The cell's unreacted N-H bonds (2, held in place) around the step N-H* + HfCl4 → N-HfCl3* + HCl on α-cristobalite SiO2(101) surface with 4.9 NH2/nm² (A_cell = 1.6 nm²) was studied in PBEsol Born charges (remark: not checked against measurements; one of several forms of this termination; the product may have lower forms; rough, from few k-points), where its sum of the infrared intensities of their stretching vibrations after the step, for light polarized along the surface normal equals 11 km/mol.
orthorhombic Pd2Sb (No. 36) (relaxed using the r2SCAN functional, a the shortest axis and b the longest) was studied in HSE, where its G/A (ballistic) across (111) equals 0.263 ×10¹⁵ S/m².
Within r²SCAN-D4/SMD//B3LYP-D4, the aqueous cleavage of the Si-Si bond of SiH2F-SiH3 (a cluster model of silicon) by water (3 further explicit waters, in pure water, associative path) (remark: this method missed its lab check; the change with temperature is unreliable; the vibrations don't confirm a saddle) is found to have a log10 of the Eyring rate constant per bond (s⁻¹) in pure water at 80 °C of -0.8 and a log10 of the Eyring rate constant per bond (s⁻¹) in pure water at 160 °C of 0.3.
wurtzite GaN containing 33.3 at.% indium relative to total cations ((0001)-oriented film at +3% biaxial strain, single Ga32In16N48 special quasirandom structure) was studied in r²SCAN+rVV10, where its volume per cation equals 26.19 Å³, its c/a axial ratio equals 1.547, its mean internal coordinate u equals 0.3863 and its (σxx + σyy)/2 with z along the plane normal, tensile positive equals 9.9 GPa.
Within HSE06 on r²SCAN+rVV10 geometries, a 5-layer stack of WSe2 in AbA BcB CbC AcA CbC stacking (stacking notation starts at the bottom, capitals mark anions) (remark: not checked against measurements) is found to have a valence band maximum at the Γ point with respect to the top-surface vacuum level of -5.254 eV, a fraction of the VBM probability density in layer 1 from the bottom of 6 %, a fraction of the VBM probability density in layer 2 from the bottom of 30 %, a fraction of the VBM probability density in layer 3 from the bottom of 40 %, a fraction of the VBM probability density in layer 4 from the bottom of 21 % and a fraction of the VBM probability density in layer 5 from the bottom of 4 %.
Within harmonic transition-state theory on optB88-vdW//rev-vdW-DF2, cyclo[C(C(CH2)2)CH(O)CHC(CH2)CHCH]* + O* → cyclo[C(C(CH2)2)CH(O)CHC(CH)CHCH]* + OH* on Ru(0001) (remark: the same calculation in rev-vdW-DF2 missed its lab check on barriers) is found to have a log10 of the forward rate constant in s⁻¹ at 200 °C, per site at unit coverages of -6.7, a log10 of the forward rate constant in s⁻¹ at 300 °C, per site at unit coverages of -3.2, a log10 of the forward rate constant in s⁻¹ at 400 °C, per site at unit coverages of -0.7 and a log10 of the reverse rate coefficient in s⁻¹ per surface site at 300 °C, for unit coverages of the reacting species of 6.6.
The F interstitial in zinc-blende GaAs (No. 216) was studied in r²SCAN, where its Q_Bader(F), q = +1 equals -0.75 e and its Q_Bader(F), q = -1 equals -0.85 e.
the dissociation of adsorbed SiF2N(CH3)2 into adsorbed N(CH3)2 and SiF2 on the Si-terminated C54 TiSi2(111) surface was studied in r²SCAN+rVV10//rev-vdW-DF2 (remark: the same calculation in rev-vdW-DF2 missed its lab check), where its activation energy from the adsorbed reactant equals 0.89 eV.
Within HSE, the F interstitial in orthorhombic ZrHfO4 (No. 65) (remark: the guest may have taken a host atom's site) is found to have a dNN(F–Hf) at q = +1 of 2.22 Å.
Within HSE06 ΔSCF on r²SCAN+rVV10 geometries, an F atom (bonded to Zr of the surface; accepting an H bond from O; one of 2 alike) of reacted ClF3 (split into ClF (on O) and 2 × F (on Zr)) on hydroxyl-covered monoclinic ZrO2(-111) with a bridging OH density of 4.5 × 10¹⁴ cm⁻² (surface coverage 0.75 nm⁻²) (remark: not checked against measurements; other products may be lower) is found to have a ΔBE(F 1s) relative to the site-averaged value for F bonded to Cl in gas-phase ClF3 of -4.58 eV.
4H-SiC:Sn (P63mc, 0.781% of C sites, [Sn] = 3.8×10²⁰ cm⁻³) (ordered neutral h-site dopants, 4 Si neighbors, undoped-host lattice (r2SCAN), site sym. 3m, w/o SOC) was studied in TASK on r²SCAN geometries (remark: not checked against measurements; another form is close in energy, and other methods may prefer it), where its shift of the lowest VBM sublevel (doped − undoped) equals -0.058 eV, its share of the valence-band-edge spectral weight in the lowest split level equals 86 %, its ΔE on doping of the 2nd-lowest split VBM level equals 1.047 eV and its spectral weight of the second-lowest sublevel of the split valence band edge equals 8 %.
an excess Al atom in non-crystalline Si4O5N2 (q = +2, ensemble mean over amorphous models, lowest-energy site in each) was studied in r²SCAN (remark: a learned potential made the glass; charge or spin leaves the guest in some cells), where its Bader charge on the Al atom equals 1.72 e and its total spin moment of the cell equals 1 μ_B.
Within HSE06 ΔSCF, an O atom (bonded to 3 Al at 1.76 to 1.80 Å; 1.9 Å into the amorphous Al2O3 from the interface) in a stack of amorphous Al2O3 on amorphous InGaZn4O7 (remark: atoms' shifts narrowly missed their lab check; one small model of the interface; includes this model's interface dipole) is found to have a core-level shift (CLS) of O 1s from its mean binding energy at interior sites of the amorphous InGaZn4O7 of 1.33 eV.
Within r²SCAN+rVV10, rock salt Al0.83Sc0.17N with Y on 4.17% of the cation sites (stress-free, one quasi-random Al38Sc8Y2N48 cell) is found to have a volume per cation of 18.19 Å³.
The reaction H(g) + Cl* → HCl(g) (abstraction by a radical) at a surface Si atom on Cl-covered Si(110) (1.25 nm² cell) was studied in r²SCAN+rVV10 (remark: not checked against measurements; includes the strain of a crowded layer), where its ΔE_ads before reaction (negative if bound) equals -0.07 eV, its E(separated products) − E(separated reactants) equals -0.92 eV, its product-complex energy relative to the separated reactants (products adsorbed, not yet desorbed) equals -1.15 eV and its desorption energy of the volatile product equals 0.23 eV.
rock-salt LaSb (Fm-3m) (r2SCAN structure) was studied in HSE06 + Boltzmann transport with a constant mean free path (remark: the same calculation in r2SCAN missed its lab check; without dispersion, so weakly bound layers or chains may lie too far apart; its Fermi surface is small, so slight doping could change this greatly), where its apparent carrier concentration from the magnitude of the mean Hall coefficient at 295 K equals 0.130 ×10²² cm⁻³ and its μH/λ at 295 K (mean free path λ in nm) equals 2.40 cm²/(V s).
An O dopant on a N site complexed with a N vacancy in beta-Si3N4 (global-minimum configuration found for each charge state) was studied in r²SCAN (remark: its two charges lie on unlike sites or axes; not checked against measurements), where its charge-state transition level (0/−) referenced to the VBM equals 3.39 eV, its ∂(ε(0/-1) − E_VBM)/∂P equals 5 meV/GPa and its d(EC − ET)/dp, 0/-1 level equals 9 meV/GPa.
an individual Al atom on an uncovered TiN(100) substrate was studied in transition-state theory on RPBE with r²SCAN+rVV10's prefactor (remark: the same calculation in r2SCAN+rVV10 missed its lab check on barriers; the program warned about an electronic state), where its single-path hopping rate in the most favourable direction at 25 °C equals 5700 s⁻¹, its single-path hopping rate in the most favourable direction at 100 °C equals 340000 s⁻¹, its single-path hopping rate in the most favourable direction at 250 °C equals 3.6e+07 s⁻¹ and its single-path hopping rate in the most favourable direction at 400 °C equals 4.7e+08 s⁻¹.
Within r²SCAN, an O atom (bonded to 1 In, 1 Ga and 1 Zn; 3.55 Å from the defect) at an O vacancy (charge +2; the missing O was bonded to 2 Ga and 1 Zn; nearest metals Ga at 1.9 Å, Zn at 1.9 Å, Ga at 2.0 Å, Zn at 3.2 Å and Zn at 3.3 Å) in a-InGaZnO4 (cooling rate 3 K/ps) (remark: such values missed their lab check; a learned potential made the glass) is found to have an oxygen-17 quadrupolar coupling C_Q of 4.87 MHz and an asymmetry ηQ of the quadrupole coupling tensor of 0.56.
Within r²SCAN ΔSCF on r²SCAN+rVV10 geometries, a surface Ir atom (bonded to 9 Ir, and to I of the adsorbate; level with the adsorbate-free surface's top heavy atom; one of 6 alike) beside reacted HfI4 (split into HfI3 (on Ir) and I (on Ir)) on bare Ir(111) (coverage 0.98 per nm²) (remark: its lab check passed, but had no case like this; other products may be lower) is found to have a BE(Ir 4f7/2) relative to the Fermi edge with single-line experimental calibration of 60.50 eV, an iridium 4f7/2 core-electron binding energy shift (ΔCEBE) from the same level in the substrate of -0.31 eV, an initial-state part of BE(Ir 4f7/2) − BE(substrate Ir 4f7/2) of -0.34 eV and a relaxation contribution to the Ir 4f7/2 chemical shift with respect to the substrate peak of 0.03 eV.
Hf0.5Zr0.5O2 (polar orthorhombic Pca2₁) doped with Gd on 12.5% of the cation sublattice and charge-balanced by vacancies on 3.12% of O sites ((111)-oriented film at +2% biaxial strain, single Hf14Zr14Gd4O62 special quasirandom structure) was studied in r²SCAN+rVV10 (remark: the polar phase is strongly distorted), where its average QTAIM atomic charge of Gd equals 2.21 e, its average QTAIM atomic charge of Hf equals 2.72 e, its average QTAIM atomic charge of Zr equals 2.68 e and its average QTAIM atomic charge of O equals -1.36 e.
Within HSE, a P dopant on an Al site in alpha-Al2O3 (charge +1, spin 1/2, about C3 symmetry, nucleus: O with 3 Al at 1.81 to 1.94 Å, 2.23 Å from the atom with the most spin, mean of 3 alike) (remark: this charge is never the stable one) is found to have a ¹⁷O A_iso of -69.8 MHz, an anisotropic part b of the ¹⁷O hyperfine interaction (A∥ = a_iso + 2b) of -17.3 MHz, a ¹⁷O NQCC of 2.17 MHz, an asymmetry of the EFG tensor of 0.59, a spin density integrated over the atom's Voronoi cell of 0.105 electrons and a s-projected spin magnetization within the atom's PAW sphere of 0.008 electrons.
gaseous IrO2H⁺ (doublet, cation of: hydridodioxoiridium) was studied in ωB97X-D3(BJ), where its center–ligand internuclear distance R(Ir–O) equals 1.656 Å, its distance between Ir and H equals 1.579 Å, its H-Ir-O bond angle equals 102 ° and its ∠O–Ir–O equals 138 °.
gaseous Ta(SiH3)F4 (name: tetrafluoro(silyl)tantalum) was studied in ωB97M-V//ωB97X-D3(BJ), where its Si 3p character of the orbital vacated on vertical ionization equals 43 %, its Ta 5d character of the orbital vacated on vertical ionization equals 25 %, its H 1s character of the orbital vacated on vertical ionization equals 10 %, its Ta 6s character of the orbital vacated on vertical ionization equals 8 %, its F 2p character of the orbital vacated on vertical ionization equals 7 % and its fraction of the orbital vacated by vertical ionization not spanned by the occupied free-atom shells equals 6 %.